Simulation summary

Task: estimate the r2SCAN+rVV10 result for RbTlSiS$_3$ (C2/m, no. 12).
Answer: G-modulus 8.2 GPa, Young's modulus 21.8 GPa, Poisson's ratio ν 0.33, mass density 4.14 g cm⁻³, modulus of hydrostatic compression 20.1 GPa and universal anisotropy index (5G_V/G$_R$ + K$_V$/K$_R$ − 6) 7.1

Task: estimate the r2SCAN result for SrCuGaF$_6$ (C2, no. 5).
Answer: G-modulus 16.9 GPa, Young's modulus 46.3 GPa, Poisson's ratio ν 0.37, mass density 4.30 g cm⁻³, modulus of hydrostatic compression 54.3 GPa and universal anisotropy index (5G_V/G$_R$ + K$_V$/K$_R$ − 6) 3.1

Q: What does r2SCAN+rVV10 give for C4H12F10N2Th2 (P21/c)?
A: The G-modulus is 26.3 GPa, the Young's modulus is 68.0 GPa, the Poisson's ratio ν is 0.29, the mass density is 4.49 g cm⁻³, the modulus of hydrostatic compression is 54.7 GPa and the universal anisotropy index (5G_V/G$_R$ + K$_V$/K$_R$ − 6) is 1.2.

Task: estimate the r2SCAN result for Sr$_2$Ir$_3$ZnGa$_4$ (P$\bar{4}$m2, no. 115).
Answer: G-modulus 30.9 GPa, Young's modulus 84.6 GPa, Poisson's ratio ν 0.37, mass density 9.47 g cm⁻³, modulus of hydrostatic compression 106 GPa and universal anisotropy index (5G_V/G$_R$ + K$_V$/K$_R$ − 6) 0.44